titanium sulfide (Ti20S21) (Pmm2, orthorhombic) / r2SCAN+D3 / net spin moment 0.00 μB per atom
sodium titanium molybdenum oxide (Na2TiMoO6) (P-31c, trigonal) / r2SCAN / net spin moment 0.00 μB per atom
hafnium indium boride (Hf3In2B4) (C2/m, monoclinic) / r2SCAN / net spin moment 0.00 μB per atom
strontium calcium oxide (Sr4CaO5) (P6_3/mmc, hexagonal) / r2SCAN / net spin moment 0.00 μB per atom
rubidium bismuth niobium oxide (Rb2BiNbO6) (P4mm, tetragonal) / r2SCAN / net spin moment 0.00 μB per atom
Mg6NbSb2N9 (C2/m, monoclinic) / r2SCAN+rVV10 / net spin moment 0.00 μB per atom
gallium aluminum arsenide (Ga2AlAs3) (Pmn2_1, orthorhombic) / r2SCAN+rVV10 / net spin moment 0.00 μB per atom
Tl2GeO3 (Cmc21) / HSE06 / net spin moment 0.00 μB per atom
In3GaO6 (Ia-3) / r2SCAN+rVV10 / net spin moment 0.00 μB per atom
LiIO3 (Pnma, orthorhombic) / HSE06 / net spin moment 0.00 μB per atom
Si39C41 (I-4m2, tetragonal) / r2SCAN / net spin moment 0.00 μB per atom
calcium hafnium zirconium oxide (Ca2HfZrO6) (R3, rhombohedral) / r2SCAN / net spin moment 0.00 μB per atom